Within r2SCAN, La₁₂SnSi₆ (Im3̄) is found to have a plasma frequency of 0.99 eV, an RMS Fermi velocity of 1.44 ×10⁵ m/s and a ρ_0λ product of 83.0 ×10⁻¹⁶ Ω m².